- Bi8Se3 (space group R-3m, rhombohedral): r²SCAN+rVV10 (remark: without scattering by electrons; metallic, and in good metals electrons carry most of the heat; the lattice part leaves out scattering by electrons, so may be too high) average lattice thermal conductivity κ_L at 300 K without isotope scattering (Boltzmann transport equation, r2SCAN) 1.32 W/(m·K)
- Ca2PbSiN4 (space group I-42m): DFT (r2SCAN) (remark: without scattering by electrons) average lattice thermal conductivity κ_L at 300 K without isotope scattering (Boltzmann transport equation, r2SCAN) 10.78 W/(m·K)